Calculated properties

According to PET-MAD-S 1.6 (machine-learned potential), Al3Au4Zn in P4/mmm has a lowest q = 0 optical phonon frequency ν_opt (minus sign if imaginary) of 23.47 1/cm.
At the PET-OMAD-S (machine-learned potential) level, AuZn5 intermetallic in P-62m, hexagonal (at 10 GPa) shows a lowest q = 0 optical phonon frequency ν_opt (minus sign if imaginary) of 101.6 1/cm.
According to DFT-HSE06, LaZn3Ga intermetallic in I4mm, tetragonal has a lowest q = 0 optical phonon frequency ν_opt (minus sign if imaginary) of 73.76 1/cm.
According to DFT-r2SCAN, the lead oxide PbO2 in C2/m, monoclinic (+3% uniaxial strain along [010], other dimensions held) has a lowest q = 0 optical phonon frequency ν_opt (minus sign if imaginary) of 74.02 1/cm.
According to r2SCAN+rVV10, the molybdenum chloride MoCl6 in R-3, rhombohedral (at 8 GPa) has a lowest q = 0 optical phonon frequency ν_opt (minus sign if imaginary) of 120.0 1/cm.
According to DFT-HSE06, the scandium indium aluminum nitride Sc3InAlN5 in I4mm, tetragonal has a lowest q = 0 optical phonon frequency ν_opt (minus sign if imaginary) of -126.5 1/cm.
At the DFT-PBEsol level, InLaYAl intermetallic in F-43m, cubic shows a lowest q = 0 optical phonon frequency ν_opt (minus sign if imaginary) of 127.1 1/cm.
At the DFT-PBEsol level, Si2SnGe in Cc, monoclinic (-2% uniaxial strain along [001]) shows a lowest q = 0 optical phonon frequency ν_opt (minus sign if imaginary) of 66.55 1/cm.
At the PET-OMAD-S (machine-learned potential) level, Zr4W4Al3Ga in Amm2 (on the lattice of Zr4Nb4Al3Ga) shows a lowest q = 0 optical phonon frequency ν_opt (minus sign if imaginary) of -53.62 1/cm.
At the r2SCAN+D3(BJ) level, N2S3O2 in C2/c, monoclinic (at 4 GPa) shows a lowest q = 0 optical phonon frequency ν_opt (minus sign if imaginary) of 49.92 1/cm.
According to rVV10, GeMoTe3 in R-3, rhombohedral has a lowest q = 0 optical phonon frequency ν_opt (minus sign if imaginary) of 29.59 1/cm.
At the DFT-r2SCAN level, In6AlP6Sb in R3m shows a lowest q = 0 optical phonon frequency ν_opt (minus sign if imaginary) of 26.40 1/cm.